The (010) surface of Zr2Ru3PdSi3 in Amm2 (10.9 Å film) was studied in r2SCAN+D3(BJ), where its surface formation energy equals 2.81 J m-2.
A Ca_La center in LaPd₅P in P4/mmm (substituted fraction x = 1/4) was studied in vdW-DF2, where its substitution energy equals 0.17 eV.
β-ZnP2 in P21/c was studied in r2SCAN meta-GGA, where its E_f equals -0.33 eV/atom. As measured, ZnP2 (phase not stated) has a formation enthalpy of -0.351 eV/atom (298 K).
A Se_Te× center (site 1 of 4) in HfZrSe₂Te₂ in Pm (supercell size: 24 atoms) was studied in vdW-DF-cx, where its N(E) within ~0.4 eV of E_F equals 0.199 states/eV per atom.
A Cᵢ× center in Hf₃NbC₄ in Cmmm (supercell size: 32 atoms) was studied in r2SCAN meta-GGA, where its N(E) within ~0.4 eV of E_F equals 0.214 states/eV per atom.
Within r2SCAN meta-GGA, a (110)-oriented surface of LaZn₄ in Cmcm (10.6 Å thick film) is found to have a surface formation energy of 1.05 J m-2.
Ce₂Ni₂Al₃Si₅ in Cm was studied in DFT (PBEsol), where its mixing enthalpy with respect to Cmcm CeNiAl₄ and Cmcm CeNiSi₄ equals -36.83 meV atom⁻¹.
Mg substituting for Si (site 3 of 5) in SiGe in Pmm2 (1 in 16) was studied in DFT (PBEsol), where its substitution energy equals 1.61 eV.
A (100)-oriented surface of In₂BiO₅ in C2/c (10.3 Å thick film) was studied in HSEsol+SOC (remark: doubtful: the cell's symmetry or starting geometry may have kept it from a lower structure), where its N(E) within ~0.2 eV of E_F equals 0.218 states/eV per atom.
A neutral C vacancy (next to 4 Nb and 2 Ti) in TiNb4TaC6 in P1 (36-atom cell, from the pure elements) was studied in r2SCAN meta-GGA, where its formation energy E_f equals 0.46 eV.
Within r2SCAN meta-GGA, Pd₇B₃ in P6₃mc is found to have a N(E) within ~0.4 eV of E_F of 0.323 states/eV per atom.
A (100)-oriented surface of MgTiNi in P4/nmm (7.5 Å thick film) was studied in r2SCAN meta-GGA, where its work function Φ equals 3.76 eV.
A V_In× center (site 3 of 5) in In₅Ga₃P₈ in Cm (32-site supercell, all Δμ = 0 relative to the elemental phases) was studied in r2SCAN meta-GGA, where its formation energy E_f equals 4.52 eV.
A 2D slab of ScInS₃ in Cmc2₁ (2-layer) was studied in r2SCAN+D3(BJ), where its conduction band minimum below the vacuum level equals 4.50 eV.
A Ca_La center in lanthanum yttrium oxide (LaYO₃) in Imma (substituted fraction x = 1/6) was studied in DFT (PBEsol) (remark: doubtful: the moment doesn't fit the electron count, so bands are partly filled on this k-mesh), where its net spin magnetic moment per cell equals 0.768 Bohr magnetons and its largest single-site spin moment (m_max) equals 0.228 Bohr magnetons.
Within rev-vdW-DF2, a W_In center in InSiTe₃ in P3̄1m (substituted fraction x = 1/6) (remark: doubtful: the moment doesn't fit the electron count, so bands are partly filled on this k-mesh) is found to have a computed energy gap between occupied and unoccupied states of 0.000 eV.
Within rVV10, a 2D slab of NbSe₅ in Cmcm (3-layer) is found to have a cleaving energy of 0.36 J m-2.
Hf₄Ni₂AsP in P1̄ was studied in OFR2, where its N(E) within ~0.4 eV of E_F equals 0.626 states/eV per atom.
A V_S× center in BeZnS₂ in I4̄2d (32-site supercell, all Δμ = 0 relative to the elemental phases) was studied in HSE06 hybrid DFT (remark: doubtful: it includes the strain energy of another functional's geometry), where its formation energy E_f equals 3.92 eV.
A (110)-oriented surface of La₅PtZn₄ in P4/mmm (10.5 Å thick film) was studied in DFT (PBEsol), where its N(E) within ~0.2 eV of E_F equals 0.858 states/eV per atom.
Within r2SCAN meta-GGA, a C_N center (next to 6 Nb) in Nb₃MoN₄ in P6̄m2 (substituted fraction x = 1/16) is found to have a N(E) within ~0.4 eV of E_F of 0.318 states/eV per atom.
Within r2SCAN meta-GGA, a Co_Ti× center (site 1 of 3) in Ti₅Co₆Ni in C2/m (supercell size: 24 atoms) is found to have a mean outward relaxation of the nearest neighbours around the defect of -0.041 Å and a largest host-atom relaxation distance of 0.097 Å.
A sheet of SrHI in P4/nmm (1 layer) was studied in r2SCAN+D3(BJ)-ATM, where its computed bandgap equals 4.47 eV.
Within r2SCAN meta-GGA, a (010)-oriented surface of Ge₆SiC in Cm (9.4 Å thick film) is found to have an average distance from each atom to its closest neighbor of 2.183 Å, a slab thickness between the outermost nuclei of 8.698 Å and a separation of the closest pair of atoms of 1.830 Å.
Within TM, a Ni_Hg center in cinnabar-type mercury(II) oxide (substituted fraction x = 1/12) (remark: doubtful: it includes the strain energy of another functional's geometry) is found to have a substitution energy of -0.02 eV.
Within DFT (PBEsol), a (111)-oriented surface of CoPt₃ in Pm3̄m (11.1 Å thick film) is found to have a net magnetization of 0.72 μB per atom.
Within PET-OMAD-S (machine-learned potential), Hf₄Ru₃Ir in I4/mmm (remark: without LO-TO splitting) is found to have a highest-frequency Γ mode without LO–TO splitting of 197 cm-1.
The (010) surface of Y2Cu2Ga in C2/c (10.8 Å film) was studied in DFT-LDA (remark: doubtful: it includes the strain energy of another functional's geometry), where its surface formation energy equals 1.67 J m-2.
Within OFR2, KTlO in C2/m is found to have a computed smallest direct gap of 1.716 eV.
FeCo6Ga3 in P21/m was studied in r2SCAN meta-GGA, where its separation of the closest pair of atoms equals 2.422 Å.
Mo substituting for Hf (3-fold site) in Hf4SeS in P-6m2 (1 in 16) was studied in r2SCAN meta-GGA, where its N(E) within ~0.4 eV of E_F equals 0.537 states/eV per atom.
Within HSE06 hybrid DFT, Ti8Ni2CuAg in I4/mmm is found to have a computed bandgap of 0.00 eV.